Computed values

When the polar dissociation of an isolated BCl2(NCO) molecule to BCl(NCO)⁺ and Cl⁻ by electron impact is calculated with r2SCAN-D4//ωB97X-D3(BJ) (remark: not checked against measurements), the thermodynamic threshold energy at 0 K is 8.45 eV. We ran ωB97M-V//ωB97X-D3(BJ) on the gas-phase dissociative ionization e⁻ + Hf(tBu)Cl3 → HfCl3 + tBu⁺ + 2 e⁻ (remark: not checked against measurements) and found that its thermodynamic threshold energy at 0 K is 9.60 eV. We ran PBE0-D3(BJ)//ωB97X-D3(BJ) on the gas-phase dissociative ionization e⁻ + BHMe → BMe⁺ + H + 2 e⁻ (remark: not checked against measurements) and found that its thermodynamic threshold energy at 0 K is 11.85 eV. When the gas-phase dissociative ionization e⁻ + InCl2(OtBu) → InCl2⁺ + OtBu + 2 e⁻ is calculated with B2GP-PLYP-D3(BJ)//ωB97X-D3(BJ) (remark: not checked against measurements), the thermodynamic threshold energy at 0 K is 11.24 eV. When the gas-phase dissociative ionization e⁻ + MoCp2H → MoCpH⁺ + Cp + 2 e⁻ is calculated with B2GP-PLYP-D3(BJ)//ωB97X-D3(BJ) (remark: not checked against measurements), the thermodynamic threshold energy at 0 K is 11.59 eV. We ran ωB97M-V//ωB97X-D3(BJ) on the NH2⁻ + MoO fragmentation channel in DEA to gaseous MoO(NH2) (remark: not checked against measurements) and found that its thermodynamic threshold energy at 0 K is 3.34 eV. When the electron-induced loss of a singly charged oxygen cation from gas-phase WOCl4(AsH3) leaving neutral WCl4(AsH3) and 2 free electrons is calculated with B2GP-PLYP-D3(BJ)//ωB97X-D3(BJ) (remark: not checked against measurements), the thermodynamic threshold energy at 0 K is 19.76 eV. When the gas-phase dissociative electron attachment e⁻ + Hf(OMe)4(PH3) → Hf(OMe)4⁻ + PH3 is calculated with PBE0-D3(BJ)//ωB97X-D3(BJ) (remark: not checked against measurements), the thermodynamic threshold energy at 0 K is 0.82 eV. When the gas-phase dissociative electron attachment e⁻ + SiF(NHMe) → Si(NHMe)⁻ + F is calculated with ωB97M-V//ωB97X-D3(BJ) (remark: not checked against measurements; a ground state's spin is unsure), the thermodynamic threshold energy at 0 K is 6.42 eV. When the HOBB(OH)2⁻ + OH channel of dissociative attachment to B2(OH)4 in the gas phase (parent molecule: tetrahydroxydiboron) is calculated with B2GP-PLYP-D3(BJ)//ωB97X-D3(BJ) (remark: not checked against measurements; a ground state's spin is unsure), the thermodynamic threshold energy at 0 K is 6.25 eV. When the gas-phase ion-pair formation e⁻ + Ta(SiMe3)Cl4 → TaCl4⁻ + SiMe3⁺ + e⁻ is calculated with r2SCAN-D4//ωB97X-D3(BJ) (remark: not checked against measurements; a ground state's spin is unsure), the thermodynamic threshold energy at 0 K is 6.59 eV. When the gas-phase dissociative ionization e⁻ + Me-amd → CH3NC(CH3)N⁺ (rearranged) + CH3 + 2 e⁻ (parent molecule: the neutral radical of the N,N'-dimethylacetamidinato ligand) is calculated with r2SCAN-D4//ωB97X-D3(BJ) (remark: not checked against measurements), the thermodynamic threshold energy at 0 K is 9.51 eV. We ran r2SCAN-D4//ωB97X-D3(BJ) on the gas-phase electron-impact dissociative ionization e + BOF → BF⁺ + O + 2e (remark: not checked against measurements) and found that its thermodynamic threshold energy at 0 K is 18.30 eV. We ran ωB97M-V//ωB97X-D3(BJ) on the electron-induced loss of a singly charged iodine cation from gas-phase AlClI leaving neutral AlCl and 2 free electrons (remark: not checked against measurements) and found that its thermodynamic threshold energy at 0 K is 11.66 eV. When the gas-phase ion-pair formation e⁻ + Mo(NtBu)2(NMe2)2 → Mo(NtBu)(NMe2)2⁻ + NtBu⁺ (rearranged) + e⁻ is calculated with B2GP-PLYP-D3(BJ)//ωB97X-D3(BJ) (remark: not checked against measurements; the double hybrid and the other functionals disagree), the thermodynamic threshold energy at 0 K is 10.90 eV. We ran B2GP-PLYP-D3(BJ)//ωB97X-D3(BJ) on the gas-phase electron-impact dissociative ionization e + MgI2 → MgI⁺ + I + 2e (remark: not checked against measurements) and found that its thermodynamic threshold energy at 0 K is 10.77 eV. We ran PBE0-D3(BJ)//ωB97X-D3(BJ) on the gas-phase dissociative ionization e⁻ + Rh(allyl)(CO)3 → Rh(CO)3⁺ + allyl + 2 e⁻ (remark: not checked against measurements) and found that its thermodynamic threshold energy at 0 K is 9.72 eV. When the CH2F⁻ + CHF2 fragmentation channel in DEA to gaseous CH2FCHF2 (parent molecule: 1,1,2-trifluoroethane) is calculated with ωB97M-V//ωB97X-D3(BJ) (remark: not checked against measurements), the thermodynamic threshold energy at 0 K is 3.79 eV. We ran r2SCAN-D4//ωB97X-D3(BJ) on the electron-induced loss of a singly charged fluorine cation from gas-phase AsFBr2 leaving neutral AsBr2 and 2 free electrons (remark: not checked against measurements) and found that its thermodynamic threshold energy at 0 K is 21.93 eV. When the gas-phase dissociative ionization e⁻ + MoCpF → MoCp⁺ + F + 2 e⁻ is calculated with r2SCAN-D4//ωB97X-D3(BJ) (remark: not checked against measurements), the thermodynamic threshold energy at 0 K is 12.41 eV. When the GeCl2⁻ + OH channel of dissociative attachment to GeCl2(OH) in the gas phase is calculated with ωB97M-V//ωB97X-D3(BJ) (remark: not checked against measurements), the thermodynamic threshold energy at 0 K is 0.71 eV. When the gas-phase electron-impact dissociative ionization BI + e⁻ → B⁺ + I + 2e⁻ is calculated with r2SCAN-D4//ωB97X-D3(BJ) (remark: not checked against measurements), the thermodynamic threshold energy at 0 K is 12.24 eV. We ran r2SCAN-D4//ωB97X-D3(BJ) on the gas-phase dissociative ionization e⁻ + In(SiMe3)Cl2 → InCl2 + SiMe3⁺ + 2 e⁻ (remark: not checked against measurements) and found that its thermodynamic threshold energy at 0 K is 8.93 eV. When the gas-phase ion-pair formation e⁻ + MgCpBr → MgCp⁺ + Br⁻ + e⁻ is calculated with r2SCAN-D4//ωB97X-D3(BJ) (remark: not checked against measurements), the thermodynamic threshold energy at 0 K is 7.56 eV. We ran r2SCAN-D4//ωB97X-D3(BJ) on the gas-phase dissociative ionization e⁻ + Hguan → guan⁺ (rearranged) + H + 2 e⁻ (parent molecule: N,N'-diisopropyl-N'',N''-dimethylguanidine, guan: the neutral radical of the N,N'-diisopropyl-2-dimethylamidoguanidinato ligand) and found that its thermodynamic threshold energy at 0 K is 9.44 eV. We ran B2GP-PLYP-D3(BJ)//ωB97X-D3(BJ) on the electron-induced loss of a singly charged fluorine cation from gas-phase AsF4 leaving neutral AsF3 and 2 free electrons (remark: not checked against measurements) and found that its thermodynamic threshold energy at 0 K is 18.78 eV. We ran B2GP-PLYP-D3(BJ)//ωB97X-D3(BJ) on the gas-phase dissociative ionization e⁻ + ZrMeCl2 → ZrMeCl + Cl⁺ + 2 e⁻ (remark: not checked against measurements; a ground state's spin is unsure) and found that its thermodynamic threshold energy at 0 K is 18.31 eV. We ran PBE0-D3(BJ)//ωB97X-D3(BJ) on the gas-phase DEA reaction MoO2I + e⁻ → MoO2 + I⁻ (remark: not checked against measurements) and found that its thermodynamic threshold energy at 0 K is 0.23 eV. We ran ωB97M-V//ωB97X-D3(BJ) on the gas-phase ion-pair formation e⁻ + GeH3(OtBu) → GeH3⁻ + OtBu⁺ (rearranged) + e⁻ (remark: not checked against measurements) and found that its thermodynamic threshold energy at 0 K is 7.89 eV. We ran r2SCAN-D4//ωB97X-D3(BJ) on the electron-induced loss of a singly charged fluorine cation from gas-phase C2F5Cl leaving neutral CF2ClCF2 and 2 free electrons (parent molecule: chloropentafluoroethane) and found that its thermodynamic threshold energy at 0 K is 22.66 eV. We ran CCSD(T)//ωB97X-D3(BJ) on the gas-phase dissociative ionization e⁻ + SiH(NHMe) → SiH⁺ + NHMe + 2 e⁻ (remark: not checked against measurements) and found that its thermodynamic threshold energy at 0 K is 12.24 eV. When the gas-phase ion-pair formation e⁻ + SnMe3(NC4H8) → SnMe3⁻ + NC4H8⁺ (rearranged) + e⁻ (ligand: pyrrolidino) is calculated with r2SCAN-D4//ωB97X-D3(BJ) (remark: not checked against measurements), the thermodynamic threshold energy at 0 K is 6.27 eV.